Computed values

Task: estimate the PBE result for the (001) surface of wilkmanite (Ni3Se4) [C2/m] (10.5 Å film).
Answer: work function 5.12 eV

Task: estimate the r2SCAN result for the (001) facet of barium iridium oxide Ba2IrO4 [I4/mmm] (6.5 Å film).
Answer: work function 2.04 eV

Task: estimate the PW91 result for the (110) facet of yttrium indium nitride YInN2 [P4/mmm] (4.8 Å film).
Answer: work function 3.59 eV

Task: estimate the LDA result for the (100) surface of CoNiSi4 [C2/m] (12.3 Å film).
Answer: work function 5.03 eV

Q: What does PBEsol give for FeSbAs (100) [Pmn2_1] (6.0 Å film) (remark: doubtful)?
A: The work function is 4.44 eV.

Task: estimate the LDA result for the (11-20) facet of tantalum niobium carbide TaNbC2 [P-6m2] (11.0 Å film).
Answer: work function 4.25 eV

Task: estimate the optB88-vdW result for C54 titanium disilicide (100) [Fddd] (6.0 Å film).
Answer: work function 4.21 eV
Experimentally, TiSi2 (Fddd) has a work function of 4 eV.

Task: estimate the LDA result for a two-dimensional structure of TlGaSeTe [P6_3mc] (2 layers).
Answer: work function 4.91 eV

Q: What does PBE give for a slab cut parallel to the (010) plane of barium aluminum arsenide Ba2AlAs (about 8 Å thick (on the ordered crystal's own axes), with Sn for the outermost Al)?
A: The work function is 3.13 eV.

Q: What does PBEsol give for the (100) surface of Hf2Ag [I4/mmm] (8.0 Å film)?
A: The work function is 3.07 eV.

Q: What does WC give for a slab cut parallel to the (001) plane of Pt-Cu compound PtCu4 (about 13 Å thick ({110} on the underlying cubic axes), with Ni for the outermost Cu)?
A: The work function is 4.01 eV.

Task: estimate the PBEsol result for α-molybdenum disilicide (001) [I4/mmm] (15.6 Å film).
Answer: work function 4.51 eV
Experimentally, MoSi2 (I4/mmm) has a work function of 4.73 eV.